r²SCAN+rVV10 run on AgRh2Ir3Sb4Te8 (P-3) finished: density = 9.61 g/cc, E_hull (compound itself excluded from the hull) = 46 meV/atom, cohesive energy E_c = 4.21 eV per atom, density of states at the Fermi energy = 0.11 per eV per atom
r²SCAN+rVV10 run on intermetallic Zr3Ag (P6_3/mmc) finished: density = 7.47 g/cc, cohesive energy E_c = 5.18 eV per atom, density of states at the Fermi energy = 0.984 per eV per atom
r²SCAN+rVV10 run on Po2Te3 (P3m1) finished: density = 7.52 g/cc, cohesive energy E_c = 2.50 eV per atom
r²SCAN run on YSc2Al9H8 (Cm), no spin finished: density = 2.65 g/cc, cohesive energy E_c = 3.35 eV per atom, density of states at the Fermi energy = 0.166 per eV per atom
r²SCAN+rVV10 run on MgGaAl2 (P4/mmm) finished: density = 3.59 g/cc, E_hull (compound itself excluded from the hull) = 82 meV/atom, cohesive energy E_c = 3.09 eV per atom, density of states at the Fermi energy = 0.31 per eV per atom
r²SCAN run on CoBO3 (Pbca) finished: density = 5.10 g/cc, E_hull (compound itself excluded from the hull) = 62 meV/atom, cohesive energy E_c = 5.76 eV per atom
r²SCAN+rVV10 run on nickel zirconium sulfide (Ni2Zr3S6) (R3) finished: density = 4.84 g/cc, E_hull (compound itself excluded from the hull) = -2 meV/atom, cohesive energy E_c = 5.72 eV per atom
r²SCAN run on Sr4Bi3PaO12 (P-1) finished: density = 7.34 g/cc, E_hull (compound itself excluded from the hull) = 14 meV/atom, cohesive energy E_c = 5.21 eV per atom
r²SCAN run on ordered Hg0.5Zn0.5I2 (I-4) finished: density = 5.21 g/cc, E_hull (compound itself excluded from the hull) = 1 meV/atom, cohesive energy E_c = 1.70 eV per atom
r²SCAN+U run on magnesium tantalum vanadium oxide (MgTaV2O6) (P1) finished: density = 6.24 g/cc, E_hull (compound itself excluded from the hull) = 21 meV/atom
r²SCAN run on beta-gallium(II) sulfide finished: density = 3.75 g/cc, E_hull (compound itself excluded from the hull) = -94 meV/atom, cohesive energy E_c = 3.67 eV per atom [experiment: density 3.864 g/cm³]
r²SCAN run on titanium tantalum carbide (TiTa3C4) (Pm-3m) finished: density = 12.17 g/cc, E_hull (compound itself excluded from the hull) = 1 meV/atom, cohesive energy E_c = 8.19 eV per atom, density of states at the Fermi energy = 0.29 per eV per atom
r²SCAN run on cubic barium zirconate finished: density = 6.17 g/cc, E_hull (compound itself excluded from the hull) = -52 meV/atom, cohesive energy E_c = 6.83 eV per atom [experiment: density 6.26 g/cm³ (pycnometry)]
r²SCAN run on ordered Mg0.25Hg0.75As4 (P2_1) finished: density = 6.03 g/cc, E_hull (compound itself excluded from the hull) = 31 meV/atom, cohesive energy E_c = 2.50 eV per atom
r²SCAN run on intermetallic Nb3W (P4/mmm) finished: density = 11.05 g/cc, E_hull (compound itself excluded from the hull) = 22 meV/atom, cohesive energy E_c = 6.82 eV per atom, density of states at the Fermi energy = 1.03 per eV per atom
r²SCAN run on intermetallic Mn2Fe3Pd3 (P-4m2) finished: density = 8.85 g/cc, E_hull (compound itself excluded from the hull) = 164 meV/atom, cohesive energy E_c = 4.24 eV per atom, density of states at the Fermi energy = 0.49 per eV per atom
r²SCAN run on intermetallic Cu3Ga3Al (P-3m1) finished: density = 6.71 g/cc, E_hull (compound itself excluded from the hull) = 28 meV/atom, cohesive energy E_c = 3.52 eV per atom, density of states at the Fermi energy = 0.27 per eV per atom
r²SCAN run on Mn2Ge (P-62m) finished: density = 7.16 g/cc, E_hull (compound itself excluded from the hull) = 4 meV/atom, cohesive energy E_c = 3.62 eV per atom, density of states at the Fermi energy = 0.44 per eV per atom
r²SCAN run on copper mercury titanium telluride (Cu2HgTiTe4) (P-42m) finished: density = 6.30 g/cc, E_hull (compound itself excluded from the hull) = -14 meV/atom, cohesive energy E_c = 3.18 eV per atom
r²SCAN run on intermetallic La3RhAu5In3 (P3m1) finished: density = 10.87 g/cc, E_hull (compound itself excluded from the hull) = 59 meV/atom, cohesive energy E_c = 4.19 eV per atom, density of states at the Fermi energy = 0.61 per eV per atom
r²SCAN run on WTe9O30 (R-3) finished: density = 6.46 g/cc, E_hull (compound itself excluded from the hull) = 5 meV/atom, cohesive energy E_c = 3.91 eV per atom
r²SCAN run on sodium gadolinium yttrium selenide (Na2GdYSe4) (R-3m) finished: density = 4.88 g/cc, E_hull (compound itself excluded from the hull) = 0 meV/atom, cohesive energy E_c = 4.53 eV per atom
r²SCAN run on Hf4Te3Se3S2 (P3m1) finished: density = 6.79 g/cc, E_hull (compound itself excluded from the hull) = 16 meV/atom
r²SCAN run on manganese scandium nitride (MnScN2) (C2/m) finished: density = 5.13 g/cc, E_hull (compound itself excluded from the hull) = 82 meV/atom, cohesive energy E_c = 5.51 eV per atom
r²SCAN+D4 run on Bi2Se2Cl7 (P4/n) finished: density = 4.70 g/cc, E_hull (compound itself excluded from the hull) = -6 meV/atom
r²SCAN+rVV10 run on BeGa2GeP4 (I-42m) finished: density = 3.83 g/cc, E_hull (compound itself excluded from the hull) = 12 meV/atom, cohesive energy E_c = 3.94 eV per atom
r²SCAN+rVV10 run on Hf2(O2)F6 (Cmmm) finished: density = 6.34 g/cc, E_hull (compound itself excluded from the hull) = 262 meV/atom, cohesive energy E_c = 5.85 eV per atom
r²SCAN run on beryllium arsenide (BeAs) (Cmcm) finished: density = 3.92 g/cc, cohesive energy E_c = 3.43 eV per atom, density of states at the Fermi energy = 0.066 per eV per atom
r²SCAN run on NaTaO2 (P-6m2) finished: density = 9.00 g/cc, cohesive energy E_c = 6.11 eV per atom
r²SCAN+U+rVV10 run on V2OF9 (Cm) finished: density = 3.00 g/cc, E_hull (compound itself excluded from the hull) = 44 meV/atom
r²SCAN run on BeSi2B2 (Pnma) finished: density = 2.71 g/cc, E_hull (compound itself excluded from the hull) = 143 meV/atom, cohesive energy E_c = 5.02 eV per atom
r²SCAN run on BaLaMgTaO6 (C2/m) finished: density = 7.31 g/cc, E_hull (compound itself excluded from the hull) = 0 meV/atom, cohesive energy E_c = 6.66 eV per atom